{"compound": "tetragonal AlInP2 (100) [zincblende (110)] with a cubic GaAs (110) overlayer", "method": "HSE06", "remark": "not checked against measurements", "valence band offset (GaAs relative to AlInP2) [eV]": 0.64, "conduction band offset (GaAs relative to AlInP2) [eV]": -0.21, "experimental value": "the interface of GaAs with In0.5Al0.5P: valence band offset 0.62 eV (GaAs's edge is the higher), conduction band offset 0.31 eV (In0.5Al0.5P's edge is the higher)"}
{"compound": "tetragonal CuInS2 (110) with a tetragonal InGaP2 (112) [zincblende (110)] overlayer, lattice match 2", "method": "r2SCAN+rVV10 with dielectric-dependent hybrid r2SCAN band edges", "remark": "not checked against measurements", "valence band offset (InGaP2 relative to CuInS2) [eV]": 0.02, "conduction band offset (InGaP2 relative to CuInS2) [eV]": 0.76}
{"compound": "orthorhombic BiVO4 (010) with a cubic GaP (110) overlayer", "method": "r2SCAN+rVV10 with HSE06 band edges", "valence band offset (GaP relative to BiVO4) [eV]": 2.77, "conduction band offset (GaP relative to BiVO4) [eV]": 1.44}
{"compound": "hexagonal WS2 (0001) with a tetragonal HfO2 (101) overlayer", "method": "r2SCAN+rVV10 with HSE06 band edges", "valence band offset (HfO2 relative to WS2) [eV]": -2.63, "conduction band offset (HfO2 relative to WS2) [eV]": 2.17}
{"compound": "cubic PbTe (111) with a rhombohedral La4Ti3O12 (0001) overlayer", "method": "r2SCAN+rVV10 with HSE06 band edges", "valence band offset (La4Ti3O12 relative to PbTe) [eV]": -2.45}
{"compound": "tetragonal SnO (001) with a rock-salt MgO (100) overlayer", "method": "r2SCAN+rVV10 with HSE06 band edges", "valence band offset (MgO relative to SnO) [eV]": -2.32, "conduction band offset (MgO relative to SnO) [eV]": 4.13}
{"compound": "tetragonal CdGeAs2 (110) with a tetragonal AlInAs2 (112) [zincblende (110)] overlayer, lattice match 3", "method": "r2SCAN+rVV10 with dielectric-dependent hybrid r2SCAN band edges", "remark": "not checked against measurements", "valence band offset (AlInAs2 relative to CdGeAs2) [eV]": -0.26, "conduction band offset (AlInAs2 relative to CdGeAs2) [eV]": 0.88}
{"compound": "ferroelectric orthorhombic HfO2 (100) with a cubic BaTe (100) overlayer", "method": "r2SCAN+rVV10 with HSE06 band edges", "valence band offset (BaTe relative to HfO2) [eV]": 3.13, "conduction band offset (BaTe relative to HfO2) [eV]": -0.86}
{"compound": "cubic GeTe (100) with a cubic C (111) overlayer", "method": "r2SCAN+rVV10 with HSE06 band edges", "valence band offset (C relative to GeTe) [eV]": -1.00, "conduction band offset (C relative to GeTe) [eV]": 4.03}
{"compound": "cubic PbSe (100) with a tetragonal AgInS2 (101) overlayer", "method": "r2SCAN+rVV10 with HSE06 band edges", "valence band offset (AgInS2 relative to PbSe) [eV]": -0.46}
{"compound": "hexagonal AlN (11-20) with a monoclinic HfS3 (001) overlayer", "method": "r2SCAN+rVV10 with HSE06 band edges", "valence band offset (HfS3 relative to AlN) [eV]": -0.34, "conduction band offset (HfS3 relative to AlN) [eV]": -4.05}
{"compound": "hexagonal InN (10-10) with a rhombohedral NaHF2 (11-20) overlayer", "method": "r2SCAN+rVV10 with HSE06 band edges", "valence band offset (NaHF2 relative to InN) [eV]": -5.06, "conduction band offset (NaHF2 relative to InN) [eV]": 3.67}
{"compound": "tetragonal InGaSb2 (112) [zincblende (110)] with a zinc-blende ZnTe (110) overlayer", "method": "r2SCAN+rVV10 with dielectric-dependent hybrid r2SCAN band edges", "remark": "not checked against measurements", "valence band offset (ZnTe relative to InGaSb2) [eV]": -0.89, "conduction band offset (ZnTe relative to InGaSb2) [eV]": 1.35}
{"compound": "monoclinic Ta2O5 (100) with an α-SeO2 (100) overlayer", "method": "r2SCAN+rVV10 with HSE06 band edges", "valence band offset (SeO2 relative to Ta2O5) [eV]": -1.12, "conduction band offset (SeO2 relative to Ta2O5) [eV]": -0.79}
{"compound": "chalcopyrite AgGaTe2 (101) with a tetragonal LuVO4 (100) overlayer", "method": "r2SCAN+rVV10 with HSE06 band edges", "valence band offset (LuVO4 relative to AgGaTe2) [eV]": -3.77, "conduction band offset (LuVO4 relative to AgGaTe2) [eV]": -0.40}
{"compound": "rhombohedral B6P (0001) with a trigonal MgBe2N2 (0001) overlayer", "method": "r2SCAN+rVV10 with HSE06 band edges", "valence band offset (MgBe2N2 relative to B6P) [eV]": -3.91, "conduction band offset (MgBe2N2 relative to B6P) [eV]": -1.68}
{"compound": "hexagonal MnTe (10-10) with a tetragonal SrS2 (001) overlayer", "method": "r2SCAN+rVV10 with HSE06 band edges", "valence band offset (SrS2 relative to MnTe) [eV]": -1.16, "conduction band offset (SrS2 relative to MnTe) [eV]": 0.15}
{"compound": "cubic GaP (110) with a cubic ZnS (110) overlayer", "method": "r2SCAN+rVV10 with dielectric-dependent hybrid r2SCAN band edges", "valence band offset (ZnS relative to GaP) [eV]": -1.32, "experimental value": "the interface of ZnS with GaP: valence band offset 0.83 eV (GaP's edge is the higher)"}
{"compound": "orthorhombic Ca2Sn (100) with a rhombohedral AlF3 (01-12) overlayer", "method": "r2SCAN+rVV10 with HSE06 band edges", "valence band offset (AlF3 relative to Ca2Sn) [eV]": -10.120, "conduction band offset (AlF3 relative to Ca2Sn) [eV]": 0.25}
{"compound": "tetragonal InGaP2 (100) [zincblende (110)] with a tetragonal Bi2O2Se (103) overlayer", "method": "r2SCAN+rVV10 with HSE06 band edges", "valence band offset (Bi2O2Se relative to InGaP2) [eV]": -0.66}
{"compound": "Pnnm In4Te3(010) on P-4m2 HgCdTe2(100) [zincblende (110)]", "method": "r2SCAN+rVV10 with HSE06 band edges", "valence band offset (In4Te3 relative to HgCdTe2) [eV]": 0.23, "conduction band offset (In4Te3 relative to HgCdTe2) [eV]": 0.27}
{"compound": "tetragonal AlGaAs2 (112) [zincblende (110)] with a tetragonal CuGaSe2 (110) overlayer, lattice match 2", "method": "r2SCAN+rVV10", "remark": "not checked against measurements", "valence band offset (CuGaSe2 relative to AlGaAs2) [eV]": 0.29, "conduction band offset (CuGaSe2 relative to AlGaAs2) [eV]": -0.51}
{"compound": "cubic ErAuSn (100) with a cubic ScN (100) overlayer", "method": "r2SCAN+rVV10 with HSE06 band edges", "remark": "4f levels left out", "valence band offset (ScN relative to ErAuSn) [eV]": -1.34, "conduction band offset (ScN relative to ErAuSn) [eV]": -0.44}
{"compound": "cubic ScAuSn (110) with a zinc-blende AlSb (110) overlayer", "method": "r2SCAN+rVV10 with HSE06 band edges", "valence band offset (AlSb relative to ScAuSn) [eV]": -1.22, "conduction band offset (AlSb relative to ScAuSn) [eV]": 0.17}
{"compound": "cubic Si (110) with a cubic CuBr (110) overlayer, lattice match 3", "method": "r2SCAN+rVV10 with HSE06 band edges", "remark": "this method missed its lab check", "valence band offset (CuBr relative to Si) [eV]": -0.69, "conduction band offset (CuBr relative to Si) [eV]": 0.38}
{"compound": "rock-salt NiO (100) with a cubic AlAs (100) overlayer", "method": "r2SCAN+rVV10 with HSE06 band edges", "valence band offset (AlAs relative to NiO) [eV]": 1.53, "conduction band offset (AlAs relative to NiO) [eV]": -1.12}
{"compound": "tetragonal AlInP2 (100) [zincblende (110)] with a cubic SrS (100) overlayer", "method": "r2SCAN+rVV10 with HSE06 band edges", "valence band offset (SrS relative to AlInP2) [eV]": -1.03, "conduction band offset (SrS relative to AlInP2) [eV]": 0.20}
{"compound": "tetragonal CdGeAs2 (110) with a tetragonal InGaAs2 (100) [zincblende (110)] overlayer", "method": "HSE06", "remark": "not checked against measurements", "valence band offset (InGaAs2 relative to CdGeAs2) [eV]": 0.02, "conduction band offset (InGaAs2 relative to CdGeAs2) [eV]": 0.16}
{"compound": "cubic InAs (100) with a cubic CdSe (100) overlayer, lattice match 3", "method": "r2SCAN+rVV10 with HSE06 band edges", "valence band offset (CdSe relative to InAs) [eV]": -0.54}
{"compound": "Cmc21 Mg2PN3(100) on P42/mnm NiF2(101)", "method": "r2SCAN+rVV10 with HSE06 band edges", "valence band offset (Mg2PN3 relative to NiF2) [eV]": 1.77, "conduction band offset (Mg2PN3 relative to NiF2) [eV]": 0.93}
{"compound": "P-4m2 AlGaAs2(112) [zincblende (110)] on P-4m2 AlInP2(112) [zincblende (110)], fit 2", "method": "r2SCAN+rVV10", "remark": "not checked against measurements", "valence band offset (AlGaAs2 relative to AlInP2) [eV]": 0.37, "conduction band offset (AlGaAs2 relative to AlInP2) [eV]": -0.06}
{"compound": "tetragonal ZnSiAs2 (100) with a tetragonal ZnSnP2 (100) overlayer, lattice match 3", "method": "r2SCAN+rVV10 with HSE06 band edges", "remark": "not checked against measurements", "valence band offset (ZnSnP2 relative to ZnSiAs2) [eV]": -0.22, "conduction band offset (ZnSnP2 relative to ZnSiAs2) [eV]": -0.20}